Simulation summary

Crystal, Space group, System, Theory, Result
YRe2, P63/mmc, (0001) surface, r2SCAN+rVV10, surface energy 2.51 J m⁻²
Cu2SiSe3, Imm2, -, r2SCAN+rVV10, modulus of rigidity (G) 30 GPa; E-modulus 80 GPa
Ag2ZnSiO4, Pc, -, HSE06 hybrid DFT, theoretical E_gap 2.24 eV
Gd2Ru2In, Immm, (001) surface, RPBE, DFT-RPBE adsorption energy E_ads of H -0.404 eV
Pd8Zn2P, C2/m, -, r2SCAN meta-GGA, average volume per atom 14.8 Å3/atom
CuMg2GaS4, I-42m, -, r2SCAN+rVV10, modulus of rigidity (G) 26 GPa; E-modulus 70 GPa
NaGdTiO4, Pbcm, -, r2SCAN+U, bulk modulus 117 GPa
Ba2GeO4, Pna21, -, HSE06 hybrid DFT, theoretical minimum direct band gap 5.83 eV; theoretical fundamental gap including spin–orbit effects 5.83 eV
Rb(O2)3, C2/c, -, r2SCAN meta-GGA, D_calc 2.82 g/cm³; E_compound − E_competing phases -16 meV atom⁻¹; cohesion energy 2.98 eV atom⁻¹
ordered Mg0.5Cd0.4375Zn0.0625Te0.25Se0.75, P1, (131) surface, r2SCAN meta-GGA, surface energy 0.42 J m⁻²
Hf3CS3, I4132, -, r2SCAN meta-GGA, magnetization M 0.00 μB per atom
FeRh5Al4, P4/mmm, (103) surface, r2SCAN meta-GGA, surface energy 2.34 J m⁻²